Calculated properties

At the ωB97M-V//ωB97X-D3(BJ) level, the gas-phase dissociation Htriaz⁻ → CH3CHNNNHCH(CH3)2⁻ + CH3 (parent molecule: 1,3-diisopropyltriazene) (remark: not checked against measurements; more diffuse functions might bind the anion more; the ion is at best metastable) shows a fragmentation energy at 0 K of 1.70 eV.

At the ωB97M-V//ωB97X-D3(BJ) level, cleavage of free MoClI⁺ into MoI and Cl with the charge retained on the Cl fragment (remark: not checked against measurements) shows a fragmentation energy at 0 K of 8.33 eV.

According to ωB97M-V//ωB97X-D3(BJ), the W(OH)⁺ + F dissociation pathway of isolated WF(OH)⁺ (remark: not checked against measurements) has a fragmentation energy at 0 K of 6.03 eV.

At the ωB97M-V//ωB97X-D3(BJ) level, cleavage of free ZrOI2⁺ into ZrI2 and O with the charge retained on the O fragment (remark: not checked against measurements) shows a fragmentation energy at 0 K of 12.14 eV.

At the ωB97M-V//ωB97X-D3(BJ) level, the gas-phase fragmentation reaction [Fe(CO)(NO)]⁺ → [CO]⁺ + Fe(NO) (remark: not checked against measurements; a ground state's spin is unsure; spin-contaminated) shows a fragmentation energy at 0 K of 8.50 eV.

At the ωB97M-V//ωB97X-D3(BJ) level, cleavage of free AsOF3⁺ into AsOF2 and F with the charge retained on the F fragment (remark: not checked against measurements) shows a fragmentation energy at 0 K of 9.59 eV.

At the ωB97M-V//ωB97X-D3(BJ) level, the gas-phase dissociation Cu(NH2)(acac)⁻ → Cu(acac) + NH2⁻ (acac: acetylacetonato) (remark: not checked against measurements; the double hybrid and the other functionals disagree) shows a fragmentation energy at 0 K of 3.21 eV.

At the ωB97M-V//ωB97X-D3(BJ) level, the gas-phase dissociation WCp2H2⁺ → WCp2H⁺ + H (remark: not checked against measurements) shows a fragmentation energy at 0 K of 2.90 eV.

At the ωB97M-V//ωB97X-D3(BJ) level, the dissociation of RuF2Cl2⁻ into RuF2Cl and Cl⁻ in the gas phase (remark: not checked against measurements) shows a fragmentation energy at 0 K of 3.12 eV.

According to ωB97M-V//ωB97X-D3(BJ), the gas-phase dissociation GaBr3(PMe3)⁻ → GaBr2(PMe3) + Br⁻ (remark: not checked against measurements) has a fragmentation energy at 0 K of 1.47 eV.

According to ωB97M-V//ωB97X-D3(BJ), the gas-phase dissociation AcOtBu⁻ (in loosely held pieces) → tBu⁻ + OAc (parent molecule: tert-butyl acetate) (remark: not checked against measurements; the ion is at best metastable) has a fragmentation energy at 0 K of 3.72 eV.

According to ωB97M-V//ωB97X-D3(BJ), the gas-phase Cl-loss channel [ZrCl3(NSi2H6)]⁺ → [ZrCl2(NSi2H6)]⁺ (isomerized) + Cl (remark: not checked against measurements) has a fragmentation energy at 0 K of 1.89 eV.

According to ωB97M-V//ωB97X-D3(BJ), the gas-phase dissociation BCl(NMe3)⁺ → BCl⁺ + NMe3 (remark: not checked against measurements) has a fragmentation energy at 0 K of 4.39 eV.

According to ωB97M-V//ωB97X-D3(BJ), bond cleavage in isolated Mo(C4H6)(CO)3⁻ giving Mo(C4H6)(CO)2⁻ + CO (ligand: butadiene) (remark: not checked against measurements) has a fragmentation energy at 0 K of 2.00 eV.

According to ωB97M-V//ωB97X-D3(BJ), the gas-phase dissociation TeH(SiMe3)⁺ → Te(SiMe3) + H⁺ (remark: not checked against measurements) has a fragmentation energy at 0 K of 8.26 eV.

At the ωB97M-V//ωB97X-D3(BJ) level, the gas-phase dissociation AlH(PH3)⁺ → Al(PH3) + H⁺ (remark: not checked against measurements) shows a fragmentation energy at 0 K of 9.49 eV.

According to ωB97M-V//ωB97X-D3(BJ), cleavage of free SnOCl2⁺ into SnOCl and Cl with the charge retained on the Cl fragment (remark: not checked against measurements) has a fragmentation energy at 0 K of 5.92 eV.

At the ωB97M-V//ωB97X-D3(BJ) level, the gas-phase dissociation Zr(NH2)2(NMe2)⁻ → Zr(NH2)(NMe2)⁻ + NH2 (remark: not checked against measurements) shows a fragmentation energy at 0 K of 4.13 eV.

According to ωB97M-V//ωB97X-D3(BJ), the gas-phase dissociation TiCl3(OtBu)⁻ → TiCl3⁻ + OtBu (remark: not checked against measurements) has a fragmentation energy at 0 K of 4.23 eV.

At the ωB97M-V//ωB97X-D3(BJ) level, the gas-phase dissociation Ru(CO)3(NMe3)⁺ → Ru(CO)2(NMe3)⁺ (rearranged) + CO (remark: not checked against measurements; far from the other functionals) shows a fragmentation energy at 0 K of 1.28 eV.

According to ωB97M-V//ωB97X-D3(BJ), the Sn⁻ + OH dissociation channel of gaseous Sn(OH)⁻ (remark: not checked against measurements) has a fragmentation energy at 0 K of 3.39 eV.

At the ωB97M-V//ωB97X-D3(BJ) level, cleavage of free SiCl2(NCO)⁺ into SiCl(NCO) and Cl with the charge retained on the Cl fragment (remark: not checked against measurements) shows a fragmentation energy at 0 K of 8.22 eV.

At the ωB97M-V//ωB97X-D3(BJ) level, the gas-phase dissociation Sn(OMe)3⁺ → Sn(OMe)2 + OCH3⁺ (rearranged) (remark: not checked against measurements) shows a fragmentation energy at 0 K of 0.69 eV.

According to ωB97M-V//ωB97X-D3(BJ), the unimolecular decomposition AlCl(SH)⁻ → Cl + Al(SH)⁻ in vacuum (remark: not checked against measurements) has a fragmentation energy at 0 K of 5.23 eV.